First-principles data

crystal	system	functional	result
gaseous YH2(NH2)	name: amidodihydridoyttrium	ωB97X-D3(BJ)	Hirshfeld charge on the Y atom 0.82 e; Hirshfeld charge on each lone H on the central Y -0.28 e; Hirshfeld charge on the amido ligand -0.26 e
gaseous Y(SiH3)3	name: tris(silyl)yttrium	ωB97X-D3(BJ)	Hirshfeld charge on the Y atom 0.77 e; Hirshfeld charge on each silyl ligand -0.26 e
gaseous YMeCl2⁺	doublet, cation of: dichloro(methyl)yttrium	ωB97X-D3(BJ)	Hirshfeld charge on the Y atom 1.07 e; Hirshfeld charge on the methyl ligand 0.29 e; Hirshfeld charge on each Cl atom -0.18 e; Hirshfeld spin population on the Y atom 0.17; Hirshfeld spin population on the methyl ligand 0.83; Hirshfeld spin population on each Cl atom 0.00
gaseous YOF	name: fluorooxoyttrium	ωB97X-D3(BJ)	Hirshfeld charge on the Y atom 1.04 e; Hirshfeld charge on the O atom -0.64 e; Hirshfeld charge on the F atom -0.41 e